{"compound": "alpha-gallium nitride", "system": "complex of a Be dopant on a Ga site and a P dopant on a N site, charge 0, spin 1/2, about Cs symmetry, nucleus: Ga with 4 N at 1.97 to 1.98 Å, 3.14 Å from the atom with the most spin", "method": "DD-PBE0 on HSE06 geometries", "CQ(⁶⁹Ga) [MHz]": 7.11, "atomic spin population (Voronoi partitioning) [electrons]": -0.001}